DFT results

MgLaAgIn (F-43m, no. 216) | LDA | lowest ω_opt(Γ) (< 0 if imaginary): 78.12 1/cm
Sr2MgAlIn2 (Cm, no. 8) | r²SCAN+SOC | DOS within ~0.4 eV of E_F: 0.393 states/eV per atom
Hf2RhCu3 (P4mm, no. 99), at 16 GPa | HSE | atomic volume: 14 Å^3/atom
AlSnO3 (P-31m, no. 162) | MACE-MPA-0 (machine-learned potential) | ΔE_f: -2.2 eV/atom